Calculated properties

- clean Cu(111), reaction HfCl4 → HfCl3* + Cl* at a full inhibitor layer of imidazole (bound by imidazole → C3H3N2* + ½ H2; 6.1 per nm²), less one molecule per cell,, supercell area 1.48 nm², p_gas = 10 Pa: transition-state theory on optB88-vdW//r²SCAN+rVV10 (remark: not checked against measurements; the product can fall back, so it assumes a further step that takes 1 s; with estimated vibrations) log10(r_net / s⁻¹) per site at 150 °C, competing reactions neglected -18.9, log10(r_net / s⁻¹) per site at 250 °C, competing reactions neglected -17.6, log10(r_net / s⁻¹) per site at 350 °C, competing reactions neglected -16.7
- clean TiN(100), reaction [C2H6N]* + Ru(cymene)(chd) → [C2H6N]Ru(cymene)* + chd (Ru(cymene)(chd) = (1,3-cyclohexadiene)(p-cymene)ruthenium) at a full inhibitor layer of bis(dimethylamino)dimethylsilane (bound by SiMe2(NMe2)2 → SiC4H12N* + C2H6N*; 1.1 per nm²), less one molecule per cell,, supercell area 1.78 nm², p_gas = 10 Pa: transition-state theory on optB88-vdW//r²SCAN+rVV10 (remark: not checked against measurements; from a constrained structure, not a true saddle; its electronic state is in doubt; the final products' energy is unknown; with estimated vibrations) log10(r_net / s⁻¹) per site at 150 °C, competing reactions neglected -33.6, log10(r_net / s⁻¹) per site at 250 °C, competing reactions neglected -26.4, log10(r_net / s⁻¹) per site at 350 °C, competing reactions neglected -22.5
- amorphous HfO2 surface with an OH density of 6.7 nm⁻², reaction O-H* + HfCp(NMe2)3 → O-Hf(C5H5)(NMe2)2* + HNMe2 (HfCp(NMe2)3 = (cyclopentadienyl)tris(dimethylamido)hafnium) at a full inhibitor layer of octylphosphonic acid (bound by OctPO3H2 + OH* → PC8H17O3* + H* + H2O; 5.0 per nm²), less one molecule per cell,, supercell area 1.19 nm², p_gas = 10 Pa: transition-state theory on optB88-vdW//r²SCAN+rVV10 (remark: not checked against measurements; from a constrained structure, not a true saddle; one patch of a glass that a learned potential made; the final products' energy is unknown; the reference layer relaxed to a lower form; with estimated vibrations) log10(r_net / s⁻¹) per site at 150 °C, competing reactions neglected -88.2, log10(r_net / s⁻¹) per site at 250 °C, competing reactions neglected -72.8, log10(r_net / s⁻¹) per site at 350 °C, competing reactions neglected -62.2
- amorphous SiO2 surface with an OH density of 4.1 nm⁻², reaction O-[C3H9Si]* + Ni(dmap)2 → O-Ni(dmap)* + [C3H9Si]dmap (Ni(dmap)2 = bis(1-dimethylamino-2-propoxo)nickel) at a full inhibitor layer of (dimethylamino)trimethylsilane (bound by SiMe3(NMe2) + H* → SiC3H9* + C2H7N; 2.8 per nm²), less one molecule per cell,, supercell area 1.45 nm², p_gas = 10 Pa: transition-state theory on ωB97M-V//r²SCAN+rVV10 (remark: not checked against measurements; its electronic state is in doubt; one patch of a glass that a learned potential made; the slab has a lower form; with estimated vibrations) log10(r_net / s⁻¹) per site at 150 °C, competing reactions neglected -25.6, log10(r_net / s⁻¹) per site at 250 °C, competing reactions neglected -21.7, log10(r_net / s⁻¹) per site at 350 °C, competing reactions neglected -19.1
- bare Ru(0001), reaction Ru(EtCp)2 → C14H17Ru* + H* (by C-H scission; Ru(EtCp)2 = bis(ethylcyclopentadienyl)ruthenium) at a full inhibitor layer of (diethylamino)trimethylsilane (bound by SiMe3(NEt2) → SiC7H18N* + ½ H2; 1.9 per nm²), less one molecule per cell,, 1.57 nm² cell, gas at 10 Pa: transition-state theory on rev-vdW-DF2//r²SCAN+rVV10 (remark: not checked against measurements; an unconfirmed saddle; assumes that the H is carried off; the inhibitors move aside, over an unknown barrier; with estimated vibrations) log10(r_net / s⁻¹) per site at 150 °C, competing reactions neglected 3.4, log10(r_net / s⁻¹) per site at 250 °C, competing reactions neglected 4.1, log10(r_net / s⁻¹) per site at 350 °C, competing reactions neglected 4.1
- bare W(110), reaction [C4H9S]* + Mo(NtBu)2(NMe2)2 → NMe2* + [C4H9S]Mo(NtBu)2(NMe2) (Mo(NtBu)2(NMe2)2 = bis(tert-butylimido)bis(dimethylamido)molybdenum) at a full inhibitor layer of butanethiol (bound by BuSH → C4H9S* + ½ H2; 6.1 per nm²), 1.48 nm² cell, gas at 10 Pa: transition-state theory on optB88-vdW//r²SCAN+rVV10 (remark: not checked against measurements; an inhibitor lifts off the surface, over an unknown barrier; from a constrained structure, not a true saddle; the final products' energy is unknown; with estimated vibrations) log10(r_net / s⁻¹) per site at 150 °C, competing reactions neglected -97.0, log10(r_net / s⁻¹) per site at 250 °C, competing reactions neglected -79.7, log10(r_net / s⁻¹) per site at 350 °C, competing reactions neglected -67.9